First-principles data

Compound & Symmetry & Functional & Result \\
\hline
Hg3MoSe2F6 & P-1 & r²SCAN+U shifted to the HSE06 gap & n(0) 2.18; optical dielectric constant 4.77; index of refraction at 589 nm 2.32; long-wavelength birefringence 0.273; Δn(589 nm) 0.338; photon energy at which the direct absorption coefficient reaches 1 μm⁻¹ 2.71 eV \\
monoclinic C$_{13}$H$_{14}$N$_2$O$_4$ & P2$_1$ & HSE06 & calculated VBM–CBM gap 4.30 eV \\